First-principles data

- clean iridium (111) surface, ordered monolayer of the alkyne C20H38 (R-C≡CH → RCC* + ½ H2, R = octadecyl), 5.24 molecules per nm², 1 per cell: r2SCAN+rVV10 on rev-vdW-DF2 geometries (remark: not checked against measurements; a thicker slab probably binds a little more strongly) reaction energy per molecule (from the uncoated surface and the gas, negative if favourable) -3.01 eV
- CH3CHOH on Me-amd-precovered Ru(0001) (3.1 Me-amd/nm²), 1.59 nm² cell, Me-amd: N,N'-dimethylacetamidinate: r2SCAN+rVV10//rev-vdW-DF2 (remark: the same calculation in rev-vdW-DF2 missed its lab check on clean surfaces) formation energy (against CH4(g), H2O(g) and H2(g)) 2.19 eV
- Sc-O bond cleavage of the Sc silicate cluster model Sc(OH)2(H2O)-OSi(OH)3 by acid hydrolysis with H3O⁺ in water, 3 further explicit waters, etchant at 1 mol/L, hydrolysis: ωB97M-V/C-PCM//B3LYP-D4 (remark: this method missed its lab check; the change with temperature is unreliable; the metal has fewer neighbors than in many solids, so may react far more easily than its film; the metal may hold too few waters; ωB97M-V's barriers on metals are below measured ones; forms with a further bridge, which can be much lower, were left out) log10 of the Eyring rate per bond in s⁻¹ (80 °C, 1 mol/L of etchant) 3.1, log10 of the Eyring rate per bond in s⁻¹ (160 °C, 1 mol/L of etchant) 4.7
- a-HfO2/a-Al2O3 stack, Al atom (bonded to 3 O at 1.84 to 1.85 Å; 1.8 Å from the defect's centre; at the interface) at an O vacancy (charge 0; 0.5 Å into the amorphous HfO2 from the interface) in a stack: HSE06 ΔSCF (remark: atoms' shifts narrowly missed their lab check; one small model of the interface; the frozen core made Al's shifts 12% off in test molecules) core-level Al 2p binding-energy shift (relative to the mean line inside the amorphous Al2O3 without the defect) -0.71 eV
- wurtzite AlN [P63mc], Y on Al's site next to interstitial H, charge +1: r²SCAN Bader charge of N (one atom 0.6 Å from the defect's centre) -2.06 e, Bader charge of Al (mean over 3 atoms 2.1 Å from the defect's centre) 2.39 e, Bader charge of N (one atom 2.9 Å from the defect's centre) -2.40 e, Bader charge of N (mean over 3 atoms 3.1 Å from the defect's centre, the lower in value of 2 sorts there) -2.40 e, Bader charge of N (one atom 3.1 Å from the defect's centre, the higher in value of 2 sorts there) -2.28 e, Bader charge of N (mean over 2 atoms 3.2 Å from the defect's centre, the lower in value of 2 sorts there) -2.39 e
- 3C-silicon carbide, carbon–nitrogen complex (C_Si–N_C), 3C polytype, charge +1, C3v symmetry, local vibrational mode: the only one, 2-fold degenerate: PBEsol at r2SCAN's lattice (remark: may lie within the host's longitudinal optical band) harmonic wavenumber 1011 cm-1
- amorphous In-Ga-Zn-O (In:Ga:Zn = 1:3:6), O atom (bonded to 1 In and 2 Zn; 2.85 Å from the defect) at an O vacancy (charge 0; the missing O was bonded to 4 Zn; nearest metals Zn at 1.6 Å, Zn at 1.8 Å, Zn at 1.9 Å, Zn at 2.6 Å and Ga at 3.5 Å): r²SCAN (remark: such values missed their lab check; a learned potential made the glass) quadrupole coupling C_Q of ¹⁷O 4.81 MHz, field-gradient asymmetry η 0.50
- m-hafnium oxide, tungsten–vacancy complex (W_Hf–V_O), charge +1, spin 1/2, on the O site with 4 Hf at a mean 2.20 Å, about C1 symmetry, nucleus: Hf with 7 O at 2.03 to 2.26 Å, 3.55 Å from the atom with the most spin: HSE net spin on the atom (in its Voronoi cell) 0.002 electrons, net d spin on the atom (in its PAW sphere) 0.001 electrons
- hydroxylated anatase TiO2(001), with 4.7 terminal OH per nm², surface Ti atom (bonded to 5 O, and to N of the adsorbate; 1.5 Å below the adsorbate-free surface's top heavy atom; one of 2 alike) beside intact adsorbed Hf(NMe2)4, coverage 0.78 per nm²: PBEsol ΔSCF on r2SCAN+rVV10 geometries (remark: its lab check passed, but had no case like this; the real surface's full reconstruction is left out; at best metastable, as a reacted form is lower; less sure, as electrons probably drifted into a level that the hole pulls down; less sure for a transition metal in a compound) core-level Ti 2p3/2 binding-energy shift (relative to the substrate's own line) -0.31 eV
- the aqueous cleavage of the Sc-O bond of Sc(OH)2(H2O)-OSc(OH)2(H2O) (a cluster model of Sc2O3) by H3PO4, 3 further explicit waters, etchant at 1 mol/L, a path on which the metal first binds the new group: LC-ωPBE-D3(BJ)/SMD//B3LYP-D4 (remark: this method missed its lab check; the change with temperature is unreliable; the metal has fewer neighbors than in many solids, so may react far more easily than its film; the metal may hold too few waters; ωB97M-V's barriers on metals are below measured ones; forms with a further bridge, which can be much lower, were left out) log10 of the Eyring rate per bond in s⁻¹ (80 °C, 1 mol/L of etchant) 5.9, log10 of the Eyring rate per bond in s⁻¹ (160 °C, 1 mol/L of etchant) 7.2
- monoclinic ZrO2 [P21/c], La on Zr's site next to Y on Zr's site, charge -1, spin 1/2, about C1 symmetry, nucleus: Zr with 7 O at 2.02 to 2.37 Å, 2.08 Å from the atom with the most spin: PBEsol on HSE06 geometries (remark: this charge is never the stable one; the isotropic part lacks core polarization) axial ⁹¹Zr hyperfine coupling b (A∥ = a + 2b) -1.41 MHz
- amorphous In-Zn oxide (In:Zn = 1:3), In atom (neighbours O at 2.09, 2.13, 2.20, 2.21, 2.28 and 2.47 Å; nearest metal Zn at 3.05 Å), defect-free, quenched sample 7: r²SCAN (remark: not checked against measurements; a learned potential made the glass) initial-state In 1s binding-energy shift (relative to its element's mean in the defect-free film) 0.10 eV
- clean rutile SnO2(110) surface, reaction Sn* + 2 GaCl3(g) → [2 Ga in Sn's place, with 2 Cl adsorbed]* + SnCl4(g) at a top Sn atom (originally bonded to 5 O), 1.29 nm² cell: RPBE//r2SCAN+rVV10 (remark: not checked against measurements; sensitive to the slab's thickness; the new atom lies far from the old one's site) reaction energy of the conversion -1.71 eV
- amorphous In-Zn mixed oxide with a molar In-to-Zn ratio of 1:1, In atom (neighbours O at 2.07, 2.07, 2.22 and 2.33 Å; H at 1.89 Å; nearest metal Zn at 3.08 Å; 1.89 Å from the defect) at an O vacancy holding two H (charge 0; as two H on metals; the missing O was bonded to 2 In and 2 Zn; nearest metals Zn at 2.0 Å, In at 2.1 Å, Zn at 2.5 Å, In at 2.7 Å and In at 3.4 Å): r²SCAN (remark: such values missed their lab check, which had only other elements; a learned potential made the glass; the structure isn't a minimum in HSE06) quadrupole coupling C_Q of ¹¹⁵In -285 MHz, field-gradient asymmetry η 0.71
- Si-CH3-terminated α-cristobalite SiO2(101) at 4.9 groups nm⁻², etch step (*O)3Si(CH3) + HF(g) + H2O(g) → (*O)2SiF(CH3) + *OH + H2O(g) (HF breaking the Si-O back bond, with H2O as the proton's relay), 1.63 nm² cell: rev-vdW-DF2//r2SCAN+rVV10 (remark: r2SCAN+rVV10 missed its lab check on barriers) activation barrier (from the adsorbed state) 1.36 eV, transition-state energy (relative to the separated reactants) 0.49 eV, reverse barrier (from an intermediate) 0.06 eV
- Ruddlesden-Popper phase Sr4Zr3O10, (001) film at 0% biaxial strain, space group P21/c: GGA-PBEsol (remark: not checked against measurements; the Ruddlesden-Popper cell can't hold tilts that may lower it) lowest zone-center optical phonon (34-atom cell, no LO-TO splitting) 67 cm-1, highest zone-center optical phonon (34-atom cell, no LO-TO splitting) 771 cm-1